α-In₂Se₃-like monolayer Ga₂S₃, uniform polarization reversal at fixed lattice, at the transition state by r²SCAN+rVV10 (remark: not checked against measurements) -> min. Ga-S bond length (Ga CN 5) 2.20 Å, max d(Ga-S) for CN(Ga) = 5 3.39 Å, min. Ga-S bond length (Ga CN 6) 2.23 Å, max d(Ga-S) for CN(Ga) = 6 3.40 Å